PBEsol+DMFT predicts that HfV4 (space group C2/m, monoclinic) has a largest paramagnetic-state d-shell local moment at long times of 0.391 μB, a maximum instantaneous local moment of a d shell of 1.952 μB and a mass enhancement factor of 1.337.
EAM (force field) predicts that TiWCu (space group P4/nmm) has a bulk modulus of 146 GPa.
optB88-vdW gives Sn2SSeTe2 (space group P3m1, trigonal) an elastic stiffness c33 of 25.07 GPa, an elastic stiffness c44 of 6.35 GPa and a VRH Poisson's ratio of 0.338.
r2SCAN meta-GGA predicts that Ga2Te3 (space group Imm2, orthorhombic) has an atomic volume of 32.2 Å3/atom.
GGA-PBEsol predicts that TlHF2 (space group R-3m) (+0.5% uniaxial strain along [0001]) has a strain energy per atom of 0.022 meV/atom and a uniaxial stress σ (positive in tension) of 0.077 GPa.
PBEsol+U gives Mg2Sc6O (space group Fm-3m) a theoretical band gap of 0.00 eV.
GGA-PBEsol predicts that Zn3Pt6CoNi2 (space group C2/m, monoclinic) has a mass density of 15.94 g/cm³, a mean nearest-neighbour (NN) spacing of 2.615 Å, a cell parameter a of 7.794 Å, a unit-cell edge length b of 7.065 Å, a c-axis lattice parameter of 6.158 Å and an angle β between the conventional lattice vectors a and c of 108.6 deg.
r2SCAN meta-GGA predicts that MgLiCuSnS4 (space group I-4, tetragonal) (+3% biaxial strain in the (001) plane, other dimensions held) has a strain energy per atom of 13.62 meV/atom and a mean biaxial stress (tension positive) of 3.202 GPa.